| Compound | Symmetry | Functional | CBM effective mass [m₀] |
|---|---|---|---|
| Ca2Ge4Se3S3 | P2/m | PBEsol | 0.20 |